With DFT (PBE), we obtain for cubic perovskite KBiO3 a volume of 15.7 Å³/atom.
With MACE-MPA-0 (machine-learned potential), we obtain for HfZrS3O (Amm2, no. 38) a volume of 19.8 Å³/atom.
Calculations on 2H-Si0.5Ge0.5 (biaxially strained by -1.2% in the (11-20) plane) with DFT (PBEsol) yield a volume of 21.0 Å³/atom.
With DFT (PBE), we obtain for TlAlPAs (Pmm2) (at 1 GPa) a volume of 25.3 Å³/atom.